{"compound": "Fe0.25Ru0.75Al6", "space_group": "Cmcm", "system": "random alloy", "method": "r2SCAN meta-GGA", "heat of formation [eV per atom]": -0.29}
{"compound": "AuPS2", "space_group": "Pm", "method": "r2SCAN+rVV10", "heat of formation [eV per atom]": -0.14}
{"compound": "BrCl7Mn3", "space_group": "P3m1", "method": "r2SCAN+U+rVV10", "heat of formation [eV per atom]": -1.27}
{"compound": "Ga0.375B0.625N", "space_group": "P6_3/mmc", "system": "random alloy", "method": "r2SCAN+rVV10", "remark": "The cell didn't keep the structure that is given, since its atoms moved up to 1.1 Å from their sites, so its values are those of a distorted form", "heat of formation [eV per atom]": -0.84}
{"compound": "NaCl-type praseodymium arsenide", "method": "r2SCAN+rVV10", "heat of formation [eV per atom]": -1.78, "lab value": "formation enthalpy = -73.4 kcal/mol (NaCl structure)"}
{"compound": "Nb3Se4", "space_group": "P6_3/m", "method": "r2SCAN meta-GGA", "heat of formation [eV per atom]": -1.03}
{"compound": "LiTa0.125Nb0.875O3", "space_group": "R3c", "system": "random alloy", "method": "r2SCAN meta-GGA", "heat of formation [eV per atom]": -2.81}
{"compound": "Bi2Sb2Te3", "space_group": "R-3m", "system": "random alloy", "method": "r2SCAN+rVV10", "heat of formation [eV per atom]": -0.14}
{"compound": "Ta2Cr2C3", "space_group": "C2/m", "method": "r2SCAN meta-GGA", "heat of formation [eV per atom]": -0.40}
{"compound": "Sc2Te2.25Se0.75", "space_group": "Fddd", "system": "random alloy", "method": "r2SCAN+rVV10", "heat of formation [eV per atom]": -1.56}
{"compound": "rock-salt PbTe", "space_group": "Fm-3m", "method": "r2SCAN+rVV10", "heat of formation [eV per atom]": -0.49, "lab value": "formation enthalpy = -73.2 kJ/mol, or -0.379 eV/atom (B1, 298 K)"}
{"compound": "Zn4InGaO7", "space_group": "P63/mmc", "method": "r2SCAN meta-GGA", "heat of formation [eV per atom]": -1.77}
{"compound": "C8H5CuN7O2", "space_group": "P-1", "method": "r2SCAN+rVV10", "heat of formation [eV per atom]": 0.02}
{"compound": "CaSe0.75Mo0.25O4", "space_group": "I4_1/a", "system": "random alloy", "method": "r2SCAN meta-GGA", "heat of formation [eV per atom]": -2.05}
{"compound": "AlN0.077As0.923", "space_group": "F-43m", "system": "random alloy", "method": "r2SCAN meta-GGA", "heat of formation [eV per atom]": -0.63}
{"compound": "Sn0.514Pb0.486Te", "space_group": "Fm-3m", "system": "random alloy", "method": "r2SCAN+rVV10", "heat of formation [eV per atom]": -0.38}
{"compound": "AlO4V2", "space_group": "I4_1/amd", "method": "r2SCAN meta-GGA", "heat of formation [eV per atom]": -2.83}
{"compound": "TiV2C2", "space_group": "Immm", "method": "r2SCAN meta-GGA", "heat of formation [eV per atom]": -0.73}
{"compound": "CeAgAu", "space_group": "P-6m2", "method": "r2SCAN meta-GGA", "heat of formation [eV per atom]": -0.54}
{"compound": "Ba4Ga2O7", "space_group": "P21/c", "method": "r2SCAN meta-GGA", "heat of formation [eV per atom]": -2.66}
{"compound": "Mn2O9Sr3W", "space_group": "P-3m1", "method": "r2SCAN meta-GGA", "heat of formation [eV per atom]": -2.75}
{"compound": "Br2Cl2HgTl2", "space_group": "C2/m", "method": "r2SCAN+rVV10", "heat of formation [eV per atom]": -0.90}
{"compound": "BaLaMn2O6", "space_group": "P4/mmm", "method": "r2SCAN+U", "heat of formation [eV per atom]": -2.78}
{"compound": "InDyO3", "space_group": "Ia-3", "system": "random alloy", "method": "r2SCAN meta-GGA", "heat of formation [eV per atom]": -2.85}
{"compound": "LuBiRu2O7", "space_group": "Fd-3m", "system": "random alloy", "method": "r2SCAN meta-GGA", "heat of formation [eV per atom]": -1.82}
{"compound": "Ba2SmReO6", "space_group": "Fm-3m", "method": "r2SCAN meta-GGA", "heat of formation [eV per atom]": -2.87}
{"compound": "MoTe0.733S1.267", "space_group": "P6_3/mmc", "system": "random alloy", "method": "r2SCAN+rVV10", "heat of formation [eV per atom]": -0.71}
{"compound": "Zn0.5Mg0.5SiP2", "space_group": "I-42d", "system": "random alloy", "method": "r2SCAN meta-GGA", "heat of formation [eV per atom]": -0.45}
{"compound": "Ba6N2Rh", "space_group": "C2/m", "method": "r2SCAN+rVV10", "heat of formation [eV per atom]": -0.47}
{"compound": "C4H6Ag2Mo4N6O13", "space_group": "P-1", "method": "r2SCAN+rVV10", "heat of formation [eV per atom]": -1.01}
{"compound": "2H-molybdenum diselenide", "method": "r2SCAN+rVV10", "heat of formation [eV per atom]": -0.75, "lab value": "formation enthalpy = -234.4 kJ/mol (298 K, fluorine combustion calorimetry)"}
{"compound": "SrGe0.75Mo0.25O3", "space_group": "Pm-3m", "system": "random alloy", "method": "r2SCAN+U", "heat of formation [eV per atom]": -2.55}